Computed values

α-quartz SiO2 in P3221, S on O's site next to Zr on Si's site, charge -1, spin 1/2, about C1 symmetry, nucleus: O with 2 Si at 1.60 to 1.63 Å, 3.64 Å from the atom with the most spin by HSE06 => principal ¹⁷O hyperfine value (smallest in size) -27.5 MHz, principal ¹⁷O hyperfine value (middle in size) -27.6 MHz, principal ¹⁷O hyperfine value (largest in size) -31.7 MHz, core-polarization part of the isotropic ¹⁷O hyperfine coupling 0.39 MHz
rutile (titanium dioxide), Rh replacing Ti, charge +1, spin 1, about Cs symmetry, nucleus: O with 3 Ti at 1.93 to 1.97 Å, 4.02 Å from the atom with the most spin, mean of 4 alike by HSE06 => isotropic ¹⁷O hyperfine coupling a -0.80 MHz, axial ¹⁷O hyperfine coupling b (A∥ = a + 2b) -0.89 MHz, quadrupole coupling eQVzz/h of ¹⁷O 1.71 MHz, field-gradient asymmetry η 0.88, net spin on the atom (in its Voronoi cell) 0.009 electrons, net p spin on the atom (in its PAW sphere) 0.008 electrons
extra hydrogen atom in an interstitial position near the boundary between Al₂O₃ (amorphous) and In₂O₃(001) (bixbyite), 2.1 Å from interface 1 on the bixbyite In₂O₃ side, q = +1: bonded to 1 O, q = -1: bonded to 1 In by r2SCAN (remark: one site in one model; a metastable level in HSE06; not converged with the cell's size; the same calculation in HSE06 missed its lab check) => transition level above valence band of bixbyite In2O3 (0/-1) 1.50 eV
alpha-alumina in #167, pair made of Zr replacing Al and Zr replacing Al, charge +1, spin 1/2, about D3 symmetry, nucleus: O with 4 Al at 1.81 to 1.98 Å, 4.49 Å from the atom with the most spin, mean of 6 alike by HSE06 => isotropic ¹⁷O hyperfine coupling a -0.86 MHz, axial ¹⁷O hyperfine coupling b (A∥ = a + 2b) -0.24 MHz, quadrupole coupling eQVzz/h of ¹⁷O 2.56 MHz, field-gradient asymmetry η 0.34, net spin on the atom (in its Voronoi cell) 0.001 electrons, net p spin on the atom (in its PAW sphere) 0.001 electrons
monoclinic gallium oxide, pair made of an O monovacancy and In replacing Ga, most stable geometry for each charge state by r2SCAN (remark: not checked against measurements) => relaxation volume (charge 0) 3.3 Å³, slope of the formation energy with tensile biaxial strain in the (001) plane (charge 0) -6 meV/%, slope of the formation energy with tensile strain under uniaxial stress along [100] (charge 0) -40 meV/%
C-substituted BAs (F-43m, As-site dopant fraction 3.12%, dopant concentration 1.1×10²¹ cm⁻³), regularly spaced neutral dopants, constrained to the pristine r2SCAN cell, no SO coupling by HSE06 on r2SCAN geometries (remark: not checked against measurements) => dopant scattering potential for holes (rms matrix element times cell volume, between states 0.66 Å⁻¹ apart and 0.48 eV from the band edge) 39 eV Å³
fourth transition state in the aqueous cleavage of the Ge-Ge bond of Ge(OH)2F-GeH3 (a cluster model of germanium) by HF2⁻, 3 further explicit waters, etchant at 1 mol/L, associative path; at this point: H transfer by ωB97M-V/SMD//B3LYP-D4 => intrinsic atomic orbital charge on the central Ge 1.87 e, intrinsic atomic orbital charge on the leaving Ge -0.20 e
uncoated beta-Mo₂N(001), ordered monolayer of the thiol C12H26S (R-SH → RS* + ½ H2, R = dodecyl), surface density 5.54 molecules per nm², 1 in each cell by optB88-vdW on rev-vdW-DF2 geometries (remark: this kind of calculation missed its lab check; r2SCAN+rVV10's magnetism here may be an artefact; such changes were mostly too negative; noisy by about 0.05 eV) => change in work function on coating -0.66 eV
interstitial P in amorphous WSi₂, starting positions at the largest voids, after relaxation, mean over sites by r2SCAN (remark: not checked against measurements; a learned potential made the glass) => solution energy (against bulk P) 0.32 eV
interstitial Rh in amorphous Zn₂SiO₄, defect charge +1, E_F at mid-gap, mean over cells (lowest-energy site in each) by DD-PBE0 on r2SCAN geometries (remark: not checked against measurements; a learned potential made the glass) => solution energy (against a free Rh atom) -3.41 eV
cubic indium oxide, pair made of F at an interstitial site and Hf replacing In, charge +1, spin 1/2, on the In site with 6 O at a mean 2.19 Å, about C1 symmetry, nucleus: O with 1 Hf at 2.12 Å, 2 In at 2.13 to 2.34 Å and 1 F at 2.23 Å, with the most spin by HSE06 (remark: a lower, rearranged state exists) => isotropic ¹⁷O hyperfine coupling a -53.9 MHz, axial ¹⁷O hyperfine coupling b (A∥ = a + 2b) -127 MHz, quadrupole coupling eQVzz/h of ¹⁷O -12.9 MHz, field-gradient asymmetry η 0.14, net spin on the atom (in its Voronoi cell) 0.836 electrons, net s spin on the atom (in its PAW sphere) 0.013 electrons
polar orthorhombic hafnium oxide in #29, pair made of C replacing O and C replacing O, net charge +1, electron spin 1/2, host O sites with 4 bonds to Hf averaging 2.18 Å and 4 averaging 2.18 Å, symmetry close to C1 by r2SCAN on HSE06 geometries (remark: the electron may be partly the host's own) => net spin on all the C atoms 0.54 electrons, net spin on all the Hf atoms 0.27 electrons, net spin on all the O atoms 0.20 electrons
C interstitial near the nitrided SiO₂/4H-SiC interface on the polar faces, 1.2 Å into the amorphous SiO2 from interface 1, the Si face, (0001), of 4H-SiC against nitrided SiO2, bonded to 1 C + 1 H at charge +2, bonded to 1 C + 1 H + 2 Si at charge -2 by r2SCAN (remark: one site in one model; one charge is only metastable; the defect moves or rebonds away from this site; the same calculation in HSE06 missed its lab check) => transition level above valence band of 4H-SiC (0/-1) 2.70 eV, transition level above valence band of 4H-SiC (0/-2) 2.68 eV, transition level above valence band of 4H-SiC (-1/-2) 2.66 eV
vitreous GeSe, reaction Ge-Ge + H2S → Ge-SH + H-Ge of one molecule with one Ge-Ge bond, at one 2.5 Å bond picked for a low product and as typical, with the attacked Ge bonded to 3 Se and 1 Ge, and the leaving Ge to 4 Ge at angles of 82°, 107° and 112° to the bond by r2SCAN+rVV10 (remark: not checked against measurements; a learned potential made the glass) => energy of the molecule beside the bond before it reacts (relative to the free gas and the empty glass) 0.96 eV
carbon in #227, substitutional Ru, charge -1, spin 1/2, about C3v symmetry, nucleus: C with 4 C at 1.52 to 1.55 Å, 4.03 Å from the atom with the most spin, mean of 3 alike by DD-PBE0 on HSE06 geometries => isotropic ¹³C hyperfine coupling a 18.3 MHz, axial ¹³C hyperfine coupling b (A∥ = a + 2b) 1.16 MHz, net spin on the atom (in its Voronoi cell) 0.010 electrons
gaseous Sc(OAc)3, name: tris(acetato)scandium by ωB97M-V//ωB97X-D3(BJ) (remark: the ion is at best metastable) => root-mean-square radius of the extra electron's orbital in the relaxed anion 1.7 Å
hydrogenated amorphous silicon, with 10% H (modelled as H12Si108), reaction Si-Si + HBr → Si-Br + H-Si of one molecule with one Si-Si bond, at one 2.43 Å bond picked for a low transition state, with the attacked Si bonded to 4 Si, and the leaving Si to 4 Si at angles of 94°, 104° and 126° to the bond by r2SCAN+rVV10 (remark: a learned potential made the glass; other bonds change too; some cells of the glass have a lower form) => zero-point correction to the reaction energy (from the free gas and the empty glass) 0.03 eV
amorphous 1:1:4 indium-gallium-zinc oxide, O atom (neighbours Zn at 1.93 Å (which has 4 O), Zn at 1.99 Å (4 O), Zn at 2.00 Å (4 O), Zn at 2.05 Å (4 O)), melt-quench model no. 6, without defects, 1 eV smearing, energy calibration from the experimental ZnO peak position by r2SCAN with half a core hole (remark: not checked against measurements; a learned potential made the glass) => peak cross-section of the O K-edge absorption (1st of 2 peaks) 1.34 Mb, peak cross-section of the O K-edge absorption (2nd of 2 peaks) 0.54 Mb
WSSe (Se-W-S upward) atop WSSe (S-W-Se upward), AbA AbA stacked, -4% equibiaxial strain, bottom-up stacking notation, uppercase anions by optB86b-vdW (remark: not checked against measurements; sensitive to the choice of valence shells) => energy relative to AbA BcB stacking 54.82 meV per unit cell, interlayer spacing between the facing atomic planes 3.797 Å
SiH2Cl adsorbed on Ru/Si-terminated CsCl-type RuSi(110) precovered with 14.4 Si per nm², 0.97 nm² cell by RPBE//rev-vdW-DF2 (remark: the same calculation in rev-vdW-DF2 missed its lab check on clean surfaces; the surface itself rearranges) => formation energy (against SiH4(g), HCl(g) and H2(g)) -0.72 eV, change in adsorption energy from the clean surface (positive if weaker) 0.80 eV
indium gallium zinc oxide in #160, F replacing O, ordered configuration, O site with Ga_1Zn_3 coordination, +1 charge state by PBEsol (partly with r2SCAN force constants) + T-matrix (remark: not checked against measurements; the defect's scattering is probably a little low; a charged defect's resonance can depend on the cell's size; the real, disordered material conducts heat much less well) => lowest resonant phonon-scattering frequency (sharp or broad, from the scattering phase shifts) 2.2 THz
H₂* dissociation to 2 H* on (CH₃)₃CN/Mo(321) at a coverage of 3.0 (CH₃)₃CN/nm², 1.67 nm² surface supercell by r2SCAN+rVV10//rev-vdW-DF2 (remark: the same calculation in rev-vdW-DF2 missed its lab check on clean surfaces' barriers; the layer has a lower arrangement that the search missed; the layer rearranges into a higher form than its reference, and a lower one may exist; the search may have missed a lower arrangement of the layer; the top lies below the separated reactants or products) => reverse activation barrier from the separately adsorbed products 1.68 eV, energy of the transition state relative to the gas-phase reactant -0.29 eV
amorphous indium gallium oxide with an atomic In:Ga ratio of 1:1, O atom (bonded to 2 In and 1 Ga; to 2 In and 2 Ga without the defect; 1.69 Å from the defect) at an O vacancy (charge +2; the missing O was bonded to 2 In and 1 Ga; nearest metals In at 1.9 Å, In at 2.3 Å, Ga at 2.6 Å, Ga at 3.1 Å and In at 3.2 Å) by LAK on r2SCAN geometries (remark: such values missed their lab check; a learned potential made the glass) => quadrupole coupling C_Q of ¹⁷O -1.59 MHz
amorphous gallium zinc oxide with an atomic Ga:Zn ratio of 1:1, O atom (bonded to 2 Ga and 1 Zn; 3.46 Å from the defect) at interstitial H (charge -1; as a hydroxyl; nearest metals Zn at 2.4 Å, Zn at 2.5 Å, Ga at 2.6 Å, Zn at 2.7 Å and Ga at 2.9 Å) by r2SCAN (remark: such values missed their lab check; a learned potential made the glass; metals trap two of the electrons) => quadrupole coupling C_Q of ¹⁷O 5.89 MHz, field-gradient asymmetry η 0.38